First-principles data

compound	theory	interfacial energy per unit area (γ$_{int}$) [J m-2]
Cr$_3$Si/Si(001) Schottky contact, with Se segregation	r2SCAN	1.75